With PBEsol+SOC, we obtain for W<sub>2</sub>TiSe<sub>4</sub>Te<sub>2</sub> in P3m1, No. 156 (on the lattice of W2CrSe4Te2) a calculated bandgap of 0.00 eV.

Calculations on Ta<sub>3</sub>V<sub>2</sub>CN<sub>4</sub> in P-6m2, No. 187 with r2SCAN-L yield a calculated bandgap of 0.00 eV.

With DD-RSH-CAM, we obtain for Rb<sub>2</sub>PdF<sub>2</sub>Cl<sub>2</sub> in Pmm2, No. 25 a calculated bandgap of 6.67 eV.

In experiments on SnBr2 (Pnma) at ambient pressure, the band gap is 3.4 eV. Calculations on SnBr<sub>2</sub> (tin(II) bromide) in C2/m, No. 12 (at 2 GPa) with HSE yield a calculated bandgap of 2.19 eV.